| compound | symmetry | method | states at the Fermi level [per eV per atom] |
|---|---|---|---|
| CrMo2Si | P42/mmc | DFT-r2SCAN | 0.48 |
| Ru2PdGa4 | I4/mmm | DFT-r2SCAN | 0.40 |